Calculations on In7AsSb6 [Cm] with HISS yield a DOS within ~0.4 eV of EF of 0.044 states/eV per atom.

With HSE06, we obtain for the point defect Pb_Mg in monoclinic BaCaMg [C2/m, #12] (1 out of 12) (remark: doubtful: the average over energy may be far from the value at the Fermi level itself, and can even change the other way) a DOS within ~0.4 eV of EF of 0.958 states/eV per atom.

With PET-OMat-S (machine-learned potential), we obtain for monoclinic Sc2CoSiGe [C2/m, #12] a shear modulus (VRH average) of 70.79 GPa, an isotropic Young's modulus in the Voigt–Reuss–Hill (VRH) scheme of 175.6 GPa, a Hill-averaged Poisson ratio of 0.240, a polycrystalline longitudinal sound velocity of 6.431 km s⁻¹, a speed of sound (shear waves, polycrystal) of 3.761 km s⁻¹ and a θD from the mean sound velocity of 487.1 K.

With PBEsol, we obtain for the (110) surface of MnRu2As [Fm-3m] (8.4 Å film) a mean nearest-neighbor separation of 2.497 Å, a z_max − z_min of the slab's atomic positions of 6.596 Å and a shortest interatomic distance of 2.425 Å.

With HSE06, we obtain for a (11-20)-oriented surface of hexagonal Sr2NiCuP2 [P-6m2, #187] (9.9 Å thick) a computed band gap Eg of 0.0 eV.

Calculations on a (001) slab of Pd4Ni (slab thickness ca. 9 Å, Miller indices {100} referred to the underlying cubic lattice) with PBEsol+SOC yield a work function φ of 5.2 eV.

Calculations on a (100)-oriented surface of monoclinic Nb8V2Mo [C2/m, #12] (7.5 Å thick) with r2SCAN+SOC yield a work function φ of 4.0 eV.

Calculations on the point defect Zr_Sb^0 in monoclinic Zr10AlSnSb4 [C2, #5] (32 atoms/cell) with HSE06 yield a DOS within ~0.4 eV of EF of 0.572 states/eV per atom.

Calculations on monoclinic Mn2Ag2AlS6 [C2/m, #12] with PBEsol yield a mean atomic volume of 19 Å^3/atom.

Calculations on a (110)-oriented surface of tetragonal ScHfAu4 [P4/mmm, #123] (9.9 Å thick) with r2SCAN yield a surface energy σ of 1.3 J/m².

With HSEsol, we obtain for the (010) surface of NiCu2Sn4 [C2/m] (10.3 Å film) a computed band gap Eg of 0.0 eV.

Calculations on Cs2LiAgCl4 [P4mm] with PBEsol yield a power reflection coefficient at 589 nm of 9.275 %, an index of refraction at 589 nm of 1.876, an extinction coefficient at 589 nm of 0.000, an index of refraction at 193 nm of 2.372 and an extinction coefficient at 193 nm of 0.530.